First-principles data

formula, space group, case, functional, remark, result
ferroelectric orthorhombic ZrO2, -, +1.5% shear strain between [010] and [100], HSE, doubtful, mean electron mass 1.87 m_e
Zr2FeGaC, P4/mmm, -, PET-OMat-S (machine-learned potential), not the ground state, energy of formation -0.47 eV/atom
Cs2RbCoO6, Fm-3m, -, TASK, -, largest spin moment on one atom 1.645 μB
Au2Rh2Ca4CN, I4/mmm, -, GGA-PBEsol, -, energy of formation -0.59 eV/atom